Computed values

monoclinic GaCu2GePS3 (space group Cm, No. 8); r2SCAN; magnetic moment: 0.00 μB/atom
tetragonal Sn2ZnY (space group P4/nmm, No. 129); r²SCAN+rVV10; magnetic moment: 0.00 μB/atom
triclinic potassium tetrasilicate (space group P-1, No. 2); HSE06; magnetic moment: 0.00 μB/atom
monoclinic Ba2GeAs2 (space group P2_1/c, No. 14); r2SCAN; magnetic moment: 0.00 μB/atom
orthorhombic TiCu2S4 (space group Imma, No. 74); r2SCAN; magnetic moment: 0.00 μB/atom
orthorhombic AuLaTe2 (space group Pbcm, No. 57); r2SCAN; magnetic moment: 0.00 μB/atom
tetragonal AlTi4Ge7 (space group I-4m2, No. 119); PBEsol; magnetic moment: 0.00 μB/atom
InAlN2 (space group Pmc21); r2SCAN; magnetic moment: 0.00 μB/atom
tetragonal BiNi2Ho5 (space group I4/mcm, No. 140); r2SCAN (remark: 4f moments left out); magnetic moment: 0.00 μB/atom
monoclinic barium tellurite (space group P2_1/m, No. 11); HSEsol; magnetic moment: 0.00 μB/atom
orthorhombic thulium manganite (space group Pnma, No. 62); r2SCAN (remark: 4f moments left out); magnetic moment: 0.00 μB/atom
cubic YLa3O6 (space group Ia-3, No. 206); HSE06; magnetic moment: 0.00 μB/atom